Computed values

| crystal | space group | functional | ΔH_f [eV/atom] |
|---|---|---|---|
| Nb3In | Pm-3n | r2SCAN | -0.1 |
| Sc2Mg2N | P-3m1 | vdW-DF-cx | -0.9 |
| Sc4VMo7B8C4 | Amm2 | r2SCAN | -0.6 |